gas-phase reaction AuCl(C2Me2) → AuCl + butyne, C2Me2: 2-butyne, butyne: 2-butyne / PBE0-D3(BJ) / Au-C distance to the leaving ligand in the reactant 2.127 Å / total Wiberg-Mayer bond order to the leaving ligand 0.71 / Bader charge on the leaving ligand in the reactant 0.19 e / electronic dissociation energy to unrelaxed fragments 236 kJ/mol
the gas-phase reaction AuCl(C2H4) → AuCl + C2H4 / PBE0-D3(BJ) / Au-C distance to the leaving ligand in the reactant 2.140 Å / total Wiberg-Mayer bond order to the leaving ligand 0.83 / Bader charge on the leaving ligand in the reactant 0.16 e / electronic dissociation energy to unrelaxed fragments 230 kJ/mol